{"compound": "PdSrF6", "space_group": "No. 166", "system": "(11-20) facet, t_film = 7.3 Å", "method": "r²SCAN", "electron affinity [eV]": 6.47}
{"compound": "RuV15", "space_group": "No. 221", "system": "neutral B(i), ruthenium-rich, 32 atoms/cell", "method": "PET-MAD-S 1.6 (machine-learned potential)", "defect formation energy [eV]": 0.12}